{"formula": "TiAg", "sg": "C2/m", "xc": "PET-MAD-S 1.6 (machine-learned potential)", "enthalpy of mixing ΔH_mix with respect to pure P63/mmc titanium and P63/mmc silver [meV per atom]": 119.7}